Computed values

* ReO3-type scandium fluoride, Sc-site Zn, growth conditions giving the lowest defect formation energy: r²SCAN with HSE06 band edges formation energy with Fermi level at valence band top (charge 0) 0.85 eV, formation energy with Fermi level at valence band top (charge -1) 4.01 eV
* HgZnS2 (space group P-4m2), interstitial S, in the growth that favours it most: r²SCAN with HSE06 band edges formation energy with Fermi level at valence band top (charge +4) 1.21 eV, formation energy with Fermi level at valence band top (charge +3) 1.36 eV, formation energy with Fermi level at valence band top (charge +2) 0.98 eV, formation energy with Fermi level at valence band top (charge +1) 0.91 eV, formation energy with Fermi level at valence band top (charge 0) 1.61 eV
* SnNa₂K₃P₃ (space group Cmce, #64), P-site O, 16g (0.16, 0.22, 0.6), in the defect's most favourable growth limit: r²SCAN+rVV10 with HSE06 band edges (remark: further charges may be stable) formation energy with Fermi level at valence band top (charge +1) 0.61 eV, formation energy with Fermi level at valence band top (charge -1) 3.82 eV
* copper(I) tetrabromoaluminate (CuAlBr₄) (space group P4̄2c, #112), Al-site Si, reservoirs: phases into which the host would decompose: r²SCAN+rVV10 with HSE06 band edges formation energy with Fermi level at valence band top (charge +1) 0.05 eV, formation energy with Fermi level at valence band top (charge 0) 2.18 eV, formation energy with Fermi level at valence band top (charge -1) 4.50 eV
* Sr3Mg2Cu2As4 (space group P-3m1), Al on Mg's site, in the growth that favours it most: r²SCAN with HSE06 band edges formation energy with Fermi level at valence band top (charge +1) 0.06 eV, formation energy with Fermi level at valence band top (charge 0) 1.02 eV, formation energy with Fermi level at valence band top (charge -1) 2.38 eV
* Ti₇Zr₅O₂₄ (space group Pc, #7), Zr vacancy, under growth conditions most conducive to the defect, on the 2a site at (0.78, 0.25, 0.72): r²SCAN with HSE06 band edges formation energy with Fermi level at valence band top (charge +4) 2.19 eV, formation energy with Fermi level at valence band top (charge +3) 3.02 eV, formation energy with Fermi level at valence band top (charge +1) 5.25 eV, formation energy with Fermi level at valence band top (charge 0) 6.31 eV, formation energy with Fermi level at valence band top (charge -1) 8.24 eV, formation energy with Fermi level at valence band top (charge -2) 9.48 eV
* WMoSe4 (space group Cmm2), Nb on Mo's site, in the growth that favours it most: r²SCAN+rVV10 with HSE06 band edges formation energy with Fermi level at valence band top (charge 0) 0.29 eV, formation energy with Fermi level at valence band top (charge -1) 0.40 eV
* SrMgB2O5 (space group P21/c), Al on Mg's site, in the growth that favours it most: r²SCAN with HSE06 band edges formation energy with Fermi level at valence band top (charge +1) -3.52 eV, formation energy with Fermi level at valence band top (charge 0) 2.27 eV, formation energy with Fermi level at valence band top (charge -1) 7.26 eV
* calcium magnesium pyrophosphate (CaMgP₂O₇) (space group P1̄, #2), O self-interstitial, growth conditions giving the lowest defect formation energy: r²SCAN with HSE06 band edges formation energy with Fermi level at valence band top (charge +2) 1.60 eV, formation energy with Fermi level at valence band top (charge +1) 2.29 eV, formation energy with Fermi level at valence band top (charge 0) 3.21 eV, formation energy with Fermi level at valence band top (charge -1) 5.92 eV, formation energy with Fermi level at valence band top (charge -2) 8.96 eV
* SiAs₄Se₈ (space group F4̄3m, #216), Se vacancy, Wyckoff position 16e (0.62, 0.62, 0.62), at the chemical potential limit most favorable to the defect: r²SCAN+rVV10 with HSE06 band edges (remark: further charges may be stable) formation energy with Fermi level at valence band top (charge +2) 0.51 eV, formation energy with Fermi level at valence band top (charge +1) 1.05 eV, formation energy with Fermi level at valence band top (charge 0) 1.00 eV
* ordered Cd₀.₅Zn₀.₅Se (space group Pmn2₁, #31), interstitial H atom, growth conditions giving the lowest defect formation energy: r²SCAN+rVV10 with HSE06 band edges formation energy with Fermi level at valence band top (charge +1) 0.85 eV, formation energy with Fermi level at valence band top (charge -1) 3.50 eV
* Ga₂Ca₅As₆ (space group Pbam, #55), As vacancy, 4h site at (0.02, 0.41, 0.5), under the most favorable growth conditions for the defect: r²SCAN with HSE06 band edges formation energy with Fermi level at valence band top (charge +1) 0.56 eV, formation energy with Fermi level at valence band top (charge 0) 0.90 eV, formation energy with Fermi level at valence band top (charge -1) 1.29 eV
* CuNiSbS3 (space group P212121), Eu on Sb's site, in the growth that favours it most: r²SCAN with HSE06 band edges formation energy with Fermi level at valence band top (charge 0) 1.00 eV, formation energy with Fermi level at valence band top (charge -1) 1.82 eV
* 2H-tungsten diselenide, Se vacancy, growth conditions giving the lowest defect formation energy: r²SCAN+rVV10 with HSE06 band edges formation energy with Fermi level at valence band top (charge 0) 2.16 eV, formation energy with Fermi level at valence band top (charge -1) 3.32 eV, formation energy with Fermi level at valence band top (charge -2) 5.01 eV
* Tm3B5O12 (space group Pmna), interstitial H, in the growth that favours it most: r²SCAN with HSE06 band edges formation energy with Fermi level at valence band top (charge +1) -2.42 eV, formation energy with Fermi level at valence band top (charge -1) 7.65 eV
* Cd₂Cu₂Ba₂S₅ (space group C2/m, #12), interstitial H atom, growth conditions giving the lowest defect formation energy: r²SCAN with HSE06 band edges formation energy with Fermi level at valence band top (charge +1) 0.52 eV, formation energy with Fermi level at valence band top (charge 0) 1.55 eV, formation energy with Fermi level at valence band top (charge -1) 2.62 eV